Computed values

| Crystal | Symmetry | System | Method | Remark | Result | expt. |
|---|---|---|---|---|---|---|
| Hf1 N3 Ti1 Zr1 | No. 8 | - | optB88-vdW | - | density of electronic states g(E) within roughly 0.4 eV on either side of the Fermi level 0.356 states/eV per atom | - |
| F2 O1 | No. 62 | 4 GPa | r2SCAN+D3(BJ) | doubtful | directional harmonic mean hole mass ⟨1/m_h*⟩⁻¹ 3.663 m_0 | - |
| Fe3 In4 | No. 12 | 4 GPa | r²SCAN | - | density of electronic states g(E) within roughly 0.4 eV on either side of the Fermi level 0.570 states/eV per atom; maximum atom-resolved spin moment 2.489 μ_B | - |
| Hf3 Mo4 N7 | No. 12 | - | GGA-PBEsol | without LO-TO splitting | highest Γ-point phonon frequency 655 1/cm | - |
| S2 Se4 Ti2 W1 | No. 156 | - | GFN1-xTB (tight binding) | doubtful: it relaxed to a cell whose proportions differ from the given one's by over 8% | min. optical phonon freq. at Γ (imag. as negative) -26.83 1/cm | - |
| Cs4Se2TeS3 | Cc | P1 order with 62% unlike pairs | AM05 | doubtful: it includes the strain energy of another functional's geometry | relative energy taking the P1 atomic ordering with 75% unlike-species pairs as zero -2.866 meV atom⁻¹ | - |
| Ag5 Al4 | No. 71 | - | PET-OMAD-S (machine-learned potential) | - | V/N 16.1 A^3/atom | - |
| Cu1 La1 O1 Se1 | No. 129 | - | rev-vdW-DF2 | - | calculated VBM–CBM gap 1.51 eV | band gap 2.8 eV (direct) |
| Hf1 Pt2 S10 Ta2 | No. 12 | - | rev-vdW-DF2 | - | heat of formation -0.96 eV per atom | - |
| CrCuNi2 | F222 | - | GGA-PBEsol | - | density of electronic states g(E) within roughly 0.4 eV on either side of the Fermi level 0.976 states/eV per atom; maximum atom-resolved spin moment 2.238 μ_B | - |
| Ba2 Tl1 Zn7 | No. 115 | - | PET-OMat-S (machine-learned potential) | without LO-TO splitting | highest Γ-point phonon frequency 150 1/cm | - |
| C5 Hf1 Ti3 W1 | No. 160 | - | GGA-PBEsol | - | V/N 10.4 A^3/atom | - |
| Fe2 Ni2 Pt3 | No. 107 | - | EAM (force field) | doubtful: it relaxed to a cell whose proportions differ from the given one's by over 8% | V/N 12.3 A^3/atom | - |
| O1 Zr3 | No. 167 | biaxially strained by +3% in the (11-20) plane | GGA-PBEsol | - | density of electronic states g(E) within roughly 0.2 eV on either side of the Fermi level 0.509 states/eV per atom; E_strain 17.56 meV atom⁻¹; ⟨σ_∥⟩ (tension positive) 4.732 GPa | - |
| Se2 W1 | No. 187 | biaxially strained by +1.5% in the (0001) plane | HSE06+D3 | - | (0001) out-of-plane strain -0.535 % | - |
| S5 Te1 V1 W2 | No. 156 | - | r2SCAN+D3(BJ) | - | density of electronic states g(E) within roughly 0.2 eV on either side of the Fermi level 0.170 states/eV per atom; spin polarisation of the electronic states near the Fermi level -60.54 %; maximum atom-resolved spin moment 0.945 μ_B | - |